DFT results

Within LDA+U, ordered PbCd0.5Zn0.5OS [P3m1] (remark: doubtful) is found to have an electron effective mass m* of 0.36 m0.
Within rSCAN, GeSe [Pm-3m] is found to have an enthalpy of formation of 0.29 eV per atom. Experimentally, GeSe (Pnma) has a formation enthalpy of -50.3 kJ/mol (298.15 K, fluorine combustion calorimetry).
Within LDA, BiTaS4 [C2/m] is found to have a volume per atom of 21.8 A^3/atom.
Mn4Rh4CuIr3Si4 [P-43m] was studied in r2SCAN, where its magnetic moment equals 1.18 μB/atom.
Within PBEsol, CrAu3 [Pm-3m] (spins parallel) is found to have an average DOS within approximately ±0.4 eV of the Fermi level of 0.486 states/eV per atom, a spin polarization around the Fermi energy of 16.22 % and a largest on-site spin moment of 3.682 μ_B.
Within SCAN+rVV10, Tl2NbO3F [I4mm] (-1.5% [100] uniaxial strain) is found to have a directionally averaged hole effective mass (harmonic mean) of 1.672 m0.
Within N12-SX, CaPt2GaSi [P4/nmm] is found to have a theoretical electronic band gap of 0.00 eV.
TaCr5 [Cmmm] was studied in PBEsol, where its average DOS within approximately ±0.2 eV of the Fermi level equals 0.606 states/eV per atom.